Calculated properties

B4CrHf (10-12) (#191) was studied in r²SCAN, where its WF equals 4.56 eV.